First-principles data

InGaNAs in P3m1, (11-20) surface, 3.8 Å film
functional: PBEsol
electron affinity: 3.6 eV

(1 0 0)-oriented monoclinic YNbO4 surface in P2_1, 5.2 Å film
functional: PBEsol
electron affinity: 4.1 eV

(11-20)-oriented trigonal ordered Si0.5Ge0.25Sn0.25 surface in P3m1, 8.1 Å film, hydrogen-capped
functional: PBE
electron affinity: 3.1 eV

In4GaAs5 in Imm2, (100) surface, 6.5 Å film
functional: SCAN
electron affinity: 4.4 eV

ordered W0.5Mo0.5O2, point defect Ru_{Mo} in a sheet, 1 in 6
functional: PBE
electron affinity: 5.9 eV

(1 0 0)-oriented tetragonal ordered CsCl0.2Br0.8 surface in I4/m, 22.6 Å film
functional: PBEsol
electron affinity: 1.4 eV

(11-20)-oriented trigonal InGaAlAs3 surface in P3m1, 8.2 Å film
functional: LDA
electron affinity: 4.3 eV

(1 1 0)-oriented tetragonal HfSiO4 surface in I4_1/amd, 9.3 Å film
functional: r2SCAN
electron affinity: 3.2 eV

monoclinic As2Se3 in C2/m, ultrathin sheet, 1 layer
functional: revTPSS
electron affinity: 4.4 eV

CdZnTe2 in I-42d, (110) surface, 6.7 Å film
functional: HSE06@PBE
electron affinity: 3.4 eV

(10-10)-oriented trigonal K2TiF6 surface in P-3m1, 19.8 Å film
functional: r2SCAN
electron affinity: 2.4 eV

(0 1 0)-oriented monoclinic Ca4CTeI2 surface in C2/m, 6.2 Å film
functional: PBEsol
electron affinity: 2.2 eV

trigonal ZrSSe in P-3m1, ultrathin sheet, 1 layer
functional: LDA
remark: doubtful
electron affinity: 5.4 eV

(0 1 0)-oriented orthorhombic Mg2CdZn2Te5 surface in Imm2, 8.9 Å film
functional: PBEsol
electron affinity: 3.5 eV

(0001)-oriented trigonal Al2O3 surface in P3_121, 11.0 Å film
functional: LDA
electron affinity: 3.9 eV
experimental value: Al2O3 (amorphous): electron affinity 3 eV

monoclinic HfSSe in P2_1/m, ultrathin sheet, 1 layer
functional: r2SCAN
electron affinity: 5.0 eV

(1 0 0)-oriented β-Li2SO4 surface in P2_1/c, 8.1 Å film
functional: r2SCAN
electron affinity: 0.8 eV

(1 0 0)-oriented orthorhombic ordered In0.5Ga0.5P surface in Pmn2_1, 4.0 Å film
functional: PBEsol
electron affinity: 3.7 eV

B2CSe in R3m, sheet, 2 layers
functional: rev-vdW-DF2
remark: doubtful
electron affinity: 3.8 eV

(1 0 0)-oriented orthorhombic MgZn2Te3 surface in Imm2, 6.5 Å film
functional: HSE06@PBE
electron affinity: 3.4 eV

CdI2-type MgI2 in P-3m1, sheet, 1 layer
functional: HSE06@PBE
electron affinity: 2.4 eV

(1 1 0)-oriented zinc-blende GaP surface in F-43m, 15.6 Å film
functional: HSE06@PBE
electron affinity: 3.9 eV
experimental value: electron affinity 3.45 eV (single crystal, (110) face, cleaved surface, approximate preliminary value, photoemission)

(0 1 0)-oriented monoclinic In3Al2P3As2 surface in Cm, 8.2 Å film
functional: PBE
electron affinity: 3.9 eV

LaYO3 in R32, (10-10) surface, 6.9 Å film
functional: r2SCAN+D3(BJ)-ATM
electron affinity: 1.3 eV

(11-20)-oriented rhombohedral ordered Cs0.5Na0.5F surface in R-3m, 3.8 Å film
functional: PBE
electron affinity: 1.0 eV

Sb2Ge3O9, ultrathin sheet
functional: WC
electron affinity: 2.3 eV

zinc-blende GaAs in F-43m, (110) surface, 10.1 Å film
functional: PBEsol
electron affinity: 4.3 eV
experimental value: electron affinity 4.07 eV (single crystal, (110) face, photoelectric threshold minus gap)

InAl3As4 in Cm, (010) surface, 6.1 Å film
functional: HSE06@PBE
electron affinity: 4.7 eV

(1 1 0)-oriented zinc-blende HgSe surface, 13.1 Å film
functional: r2SCAN+D3(BJ)
electron affinity: 5.0 eV

YInB2N4 in Cm, (010) surface, 4.3 Å film
functional: PBEsol
electron affinity: 3.4 eV

In3PAsSb in Imm2, (100) surface, 6.6 Å film
functional: PBEsol
electron affinity: 4.4 eV

GeSc2Te4 in I-4m2, (100) surface, 5.9 Å film
functional: LDA
electron affinity: 4.5 eV